TiN (Fm-3m, No. 225), close-packed B-type step (triangular microfacet) on the Ti-terminated (111) surface, unreconstructed, one layer high, from the vicinal (331) surface with terraces 6.0 Å wide, lowest-energy edge termination in PBEsol at midway chemical potentials, whose least coordinated atom is Ti with 3 neighbours, with 0.67 more N atoms per period than the crystal and its terraces would have, for the Ti atom with 3 neighbours within 2.53 Å
functional: GGA-PBEsol
outward displacement from the bulk position normal to the vicinal surface: -0.16 Å
mean bond-length relaxation (d − d_bulk)/d_bulk: -6.5 %
centre of the occupied d band (ε_d − E_F): -2.84 eV